Simulation summary

According to r²SCAN, monoclinic EuLiAsS3 [P2_1/c] has a C44 of 29.3 GPa, a C55 of 23.0 GPa, a C66 of 22.7 GPa, a C15 of 13.1 GPa, a C25 of 2.5 GPa and a C35 of 3.5 GPa.

At the r2SCAN+rVV10 level, monoclinic SnMnCuTe3 [P2_1/m] shows a magnetic moment per atom of 0.71 μB/atom.

At the r²SCAN level, NdMo6Se8 [R-3] shows an interband imaginary permittivity ε″ at 3 eV of 13 and an interband imaginary permittivity ε″ at 5 eV of 13.

At the r²SCAN level, orthorhombic AuAg5 [Amm2] shows an absorption cross section per unit volume of a small sphere in water from 400 to 700 nm of 45 μm²/μm³ and an absorption cross section per unit volume of a small sphere in water from 700 to 1350 nm of 0.81 μm²/μm³.